crystal  system  theory  height gained by the chlorine atom after 10.14 fs [Å]  height gained by the chlorine atom after 22.52 fs [Å]  height gained by the chlorine atom after 38.04 fs [Å]  height gained by the chlorine atom after 58.66 fs [Å]  height gained by the chlorine atom after 82.51 fs [Å]
Si(100)-(2×1), with one Cl on each dimer atom  recoil ejection of Cl from the surface, kick along the outward normal to the Cl atom, which has 1 Cl-Si bond to the surface and is outermost, 1.18 nm² cell at 0 K, one trajectory after a recoil of 5.107 eV  r2SCAN molecular dynamics  0.51  1.04  1.57  2.08  2.53